Simulation summary

| crystal | symmetry | system | method | remark | substitution energy [eV] |
|---|---|---|---|---|---|
| Hf4CN2 | I-4m2 | B substituting for N (site 1 of 2), 1 in 10 | DFT (PBEsol) | - | 2.9 |
| trigonal Y3Pt2AuZn3 | P31m, trigonal | nickel dopant on a platinum site (Ni_Pt), 1 in 6 | hybrid DFT (HSE06) | doubtful: it includes the strain energy of another functional's geometry | 2.0 |